{"compound": "Si3Tc5", "space_group": "No. 140", "method": "DFT-PBEsol", "formation energy per atom [eV/atom]": -0.44}
{"compound": "BaLa5Se8", "space_group": "No. 82", "method": "r2SCAN+rVV10", "average volume per atom [Å^3/atom]": 27.4}
{"compound": "P6Si2Sr5", "space_group": "No. 55", "method": "the study of doping limits (r2SCAN, against HSE06's band edges)", "n-type pinning energy below the CBM [eV]": 0.679, "E_pin(p-type) − E_VBM [eV]": -0.27}
{"compound": "L12 Al3Y", "space_group": "No. 221", "method": "DFT-r2SCAN", "net magnetic moment μ [μB/atom]": 0.00}